Compound	Space group	System	Functional	Result
La3Cu2Zn4	C2/m, #12	sheared by +2.4% between the [100] and [010] axes	AM05	density of states within about 0.2 eV of the Fermi level 0.844 states/eV per atom
Zn3CuS4	P-43m	-	HSE06	density of states within about 0.2 eV of the Fermi level 0.449 states/eV per atom
YAu3B2	P6/mmm, #191	-	r2SCAN	density of states within about 0.2 eV of the Fermi level 0.517 states/eV per atom; shear modulus (Hill average) 47.34 GPa; Young's modulus (Hill average) 129.1 GPa; elastic constant C11 205.8 GPa; elastic constant C12 126.1 GPa; elastic constant C13 133.5 GPa
BaSrNiSbO6	F-43m, #216	under biaxial strain of -2% in the (001) plane	BLYP	density of states within about 0.2 eV of the Fermi level 0.180 states/eV per atom